DFT results

DFT-r2SCAN gives fergusonite lutetium orthotantalate (No. 15) (+2% equibiaxial strain in (100)) a hole effective mass (harmonic mean over directions) of 1.717 m_0, an E(ε) − E(0) of 8.817 meV atom⁻¹ and a mean biaxial stress (tension positive) of 6.193 GPa.

DD-RSH-CAM predicts that C16H16N2S4 (P-1) has a calculated minimum direct band gap of 4.365 eV.

SevenNet-0 (machine-learned potential) predicts that potassium tetrahydridozincate (K2ZnH4) (No. 139) has a c44 of 19.40 GPa, a Poisson's ratio (Hill) of 0.259, a longitudinal sound velocity vl (polycrystalline) of 4.394 km s⁻¹, a vt (polycrystal) of 2.507 km s⁻¹ and a Debye characteristic temperature from elastic data of 339.6 K.

mBEEF predicts that Nb2V3Mo (No. 166) (-3% equibiaxial strain in (0001)) (remark: doubtful: the average over energy may be far from the value at the Fermi level itself, and can even change the other way) has an electronic DOS in a window of about ±0.2 eV centered on the Fermi energy of 0.712 states/eV per atom.

PET-OMat-S (machine-learned potential) predicts that TaHf7N4 (No. 156) (-1.6% equibiaxial strain in (0001)) has a V/N of 14.9 Å^3/atom.

DFT-PBEsol gives HgZn3Te4 (No. 121) an average electron effective mass of 0.05 m_0.

DFT (LDA) predicts that MgVI4 (No. 12) (spin-parallel state) has a calculated E_gap of 0.82 eV.

N12-SX gives SnPSe (No. 52) (-3% biaxial strain in (001), no Poisson relaxation) a calculated minimum direct band gap of 2.259 eV.

SevenNet-l3i5 (machine-learned potential) gives MgIn2SiSe6 (R-3) a c44 of 15.62 GPa, a Poisson's ratio (Hill) of 0.311, a longitudinal sound velocity vl (polycrystalline) of 3.742 km s⁻¹, a vt (polycrystal) of 1.958 km s⁻¹ and a Debye characteristic temperature from elastic data of 225.8 K.

optPBE-vdW predicts that MgCu2O3 (Pmmn) (+0.5% uniaxial strain along [100]) has an E(ε) − E(0) of 0.143 meV atom⁻¹ and a uniaxial normal stress (compression negative) of 1.163 GPa.

SCAN predicts that MnNiGe4 (No. 123) has a calculated E_gap of 0.00 eV.

DFT-PBEsol predicts that CdY (No. 221) has an electronic DOS in a window of about ±0.2 eV centered on the Fermi energy of 1.130 states/eV per atom, a ⟨vF⟩ of 3.091 10⁵ m/s, a GH of 29.62 GPa, a modulus of elasticity (Hill average) of 77.07 GPa, a c11 of 84.18 GPa and a c12 of 54.80 GPa.

DFT (LDA) gives PuMg2 (No. 227) a minimum optical phonon frequency ω_min at the Γ point (imaginary modes negative) of 56.37 1/cm.

rMS-RPBEl gives Pb2CdSSe2 (No. 107) (+0.8% equibiaxial strain in (001)) (remark: doubtful: the gap is so narrow that the bands may be crossed or inverted) a calculated E_gap of 0.12 eV.

DFT-r2SCAN gives Ag3MnF7 (No. 8) a calculated E_gap of 1.14 eV.

DFT-HSE06 gives PtCu5 (No. 65) (external pressure of 5 GPa) a V/N of 12.2 Å^3/atom.